* Si, C_i-C_i pair, C_2h-symmetric defect with net charge -1: r²SCAN mean distance from C to 3 Si neighbours (for the defect's C with the shorter distance to its nearest Si, 64-site cell, one k-point) 1.795 Å, mean distance from C to 3 Si neighbours (for the defect's C with the longer distance to its nearest Si, 64-site cell, one k-point) 1.796 Å, total spin magnetic moment 1 μB
* alpha-quartz O2Si, K_i-C_O pair, defect charge -1, C1 point symmetry: PBEsol at r2SCAN's lattice average distance between the defect C atom and 3 neighboring Si atoms 1.761 angstrom